First-principles data

r²SCAN predicts that the (100) surface of Sn3Si6C (Imm2) (7.8 Å film) has a mean nearest-neighbour (NN) spacing of 2.304 Å, a slab thickness d between the centres of the outermost atoms of 8.799 Å and a shortest nearest-neighbor distance of 1.797 Å.
MS1 predicts that B(i)^{0} in NbMo3As6 (Cm) (30 atoms per supercell, pure elements as reference) (remark: doubtful: it includes the strain energy of another functional's geometry) has a formation enthalpy of 0.54 eV.
WC gives the NbPt6Ni2(001) surface (C2/m) (11.5 Å thin film) an average DOS within approximately ±0.2 eV of the Fermi level of 1.161 states/eV per atom.
HISS+SOC gives the hexagonal tripotassium bismuthide(0001) surface (P63/mmc) (10.9 Å thin film) an electron affinity χ of 1.92 eV.
N12 gives the (110) surface of RuFeP4 (P2/m) (7.3 Å film) a work function Φ of 4.69 eV.
GGA-PBEsol predicts that the TiTaWAl(110) surface (P4mm) (11.5 Å thin film) has an average DOS within approximately ±0.2 eV of the Fermi level of 0.781 states/eV per atom.
MACE-MPA-0 (machine-learned potential) predicts that Mg5Bi (R32) has a volume per atom of 24.3 Å3/atom.
r²SCAN predicts that a (10-10) film of Mn2AlO6 (about 8 Å thick (on the ordered crystal's own axes), with Fe for the outermost Mn) has a computed energy band gap of 0.00 eV.
r2SCAN+SOC gives the ZrRuAl(100) surface (Cmcm) (6.1 Å thin film) an average DOS within approximately ±0.2 eV of the Fermi level of 0.684 states/eV per atom.
r2SCAN+rVV10 gives the Ni6BSn2(111) surface (Fm-3m) (13.0 Å thin film) a work function Φ of 4.87 eV.
HSE gives the LaAu2GaSi(100) surface (P4/nmm) (4.3 Å thin film) (remark: doubtful) a work function Φ of 3.92 eV.
HSE predicts that Lu(Ti) in rutile (titanium(IV) oxide) (1-in-8 replacement) (remark: doubtful: it includes the strain energy of another functional's geometry) has a ΔE_sub of 2.62 eV.
PBEsol+D3(BJ) gives the (100) surface of Sr2As (I4/mmm) (11.9 Å film) a work function Φ of 2.54 eV.
rev-vdW-DF2 gives the Ba3SnN(11-20) surface (P63/mmc) (15.1 Å thin film) an average DOS within approximately ±0.2 eV of the Fermi level of 0.837 states/eV per atom.
r²SCAN gives a neutral Ti vacancy (site 2 of 2) in Ti4C2AsP (P-6m2) (32-atom cell, from the pure elements) a formation enthalpy of 4.84 eV.
HSE predicts that the (100) surface of BaS3 (Aea2) (3.4 Å film) has an IP of 4.69 eV.
PET-MAD-S 1.6 (machine-learned potential) predicts that Tl(Al) in TiNi2Al (P63/mmc) (1-in-8 replacement) has a ΔE_sub of 2.18 eV.
SOGGA11 gives Si(B) in β-ytterbium orthoborate (1-in-8 replacement) (remark: 4f levels left out; 4f moments left out) a total magnetic moment per cell of 1 Bohr magnetons and a largest local spin magnetic moment μ_spin of 0.246 Bohr magnetons.
HSE predicts that the Al2C(11-20) surface (P-3m1) (7.7 Å thin film) has an average DOS within approximately ±0.2 eV of the Fermi level of 0.155 states/eV per atom.
r²SCAN predicts that La(Al)^{0} (next to 12 Al, 1 La and 1 Rh) in LaRhAl11 (P-1) (calculated in a cell of 26 atoms) has an avg. 1NN radial relaxation around the defect (+ outward, − inward) of 0.117 Å and a displacement d_max of the most displaced host atom of 0.525 Å.
HISS predicts that the (010) surface of Rb2SrSn2Se4 (C2/m) (6.3 Å film) has a computed minimum direct band gap of 2.522 eV.
MACE-MPA-0 (machine-learned potential) gives Mn(Fe) in EuFe2Si2 (I4/mmm) (1-in-10 replacement) a ΔE_sub of 0.23 eV.
r²SCAN predicts that Rh2Co4Pt (R3m) has an enthalpy of formation of 0.02 eV atom⁻¹.
r²SCAN predicts that Sc6SnPbS (P3m1) has an average DOS within approximately ±0.4 eV of the Fermi level of 1.034 states/eV per atom and a Sc6Sn2S–Sc6Pb2S mixing energy (P-3m1 endmembers as reference) of 0.666 meV/atom.